First-principles data

Sb2SeTe2 (P2/m, #10), atomically thin sheet, 1-layer-thick film by rVV10 -> electron affinity (EA) 4.82 eV
Li2CaI4 (C2/m, #12) by SevenNet-0 (machine-learned potential) (remark: without LO-TO splitting) -> highest optical phonon frequency at Γ 289 cm-1